DFT results

| Compound | Symmetry | System | measured | Functional | Result |
|---|---|---|---|---|---|
| Ca2Sc6S9 | P-31m | - | - | r2SCAN+rVV10 | volume 19.8 Å³ per atom |
| potassium barium copper oxide (K<sub>7</sub>Ba<sub>5</sub>Cu<sub>7</sub>O<sub>12</sub>) | P-1, triclinic | - | - | r2SCAN+U | net magnetic moment 0.00 μB per atom |
| lanthanum gallium nitride (La<sub>2</sub>GaN<sub>3</sub>) | C2/c, monoclinic | - | La2GaN3 (phase not stated): density = 6.97 g/cm³ (167 K, calculated from X-ray cell) | r²SCAN | density 6.92 g/cm³; energy above competing phases -26 meV/atom; cohesive energy 5.43 eV/atom |
| ordered Ga<sub>0.5</sub>Al<sub>0.5</sub>N | I-42d, tetragonal | - | - | HSE | calculated least direct gap 4.23 eV |
| lanthanum copper scandium oxide (La<sub>2</sub>CuScO<sub>6</sub>) | P2<sub>1</sub>/c, monoclinic | - | - | r2SCAN+U | calculated Kane energy of the transition across the least direct gap 0.11 eV; calculated height of the onset of absorption above the band gap 0.07 eV; birefringence at 589 nm 0.391; refractive index at 589 nm 2.14 |
| La8Ge10Si8O13 | P-3m1 | - | - | r²SCAN | formation energy -2.01 eV per atom |
| CaCu3Co4O12 | Im-3 | - | - | r²SCAN | formation energy -1.27 eV per atom |
| (12-32)-oriented Si<sub>13</sub>C<sub>14</sub>P surface | R3, rhombohedral | - | - | r²SCAN | surface energy 3.58 J/m² |
| hafnium titanium vanadium oxide (Hf<sub>2</sub>Ti<sub>2</sub>V<sub>2</sub>O<sub>13</sub>) | Cmm2, orthorhombic | - | - | r²SCAN | formation energy -3.12 eV per atom |
| lead manganese titanium oxide (Pb<sub>8</sub>MnTi<sub>7</sub>O<sub>24</sub>) | P4mm, tetragonal | - | - | r²SCAN | formation energy -2.43 eV per atom |
| Rh-Ir compound Rh<sub>2</sub>Ir | P6<sub>3</sub>/mmc, hexagonal | wavelength: 633, thickness: 10 | - | GGA-PBEsol | mean absorption of a small sphere in water from 400 to 700 nm 7.0 μm² per μm³; mean absorption of a small sphere in water from 700 to 1350 nm 1.5 μm² per μm³; mean ε2 of the transitions between bands from 800 to 2500 nm 90.1 |
| calcium tin telluride (Ca<sub>3</sub>SnTe<sub>4</sub>) | Pm-3m, cubic | - | - | r2SCAN+rVV10 | bulk modulus 44 GPa |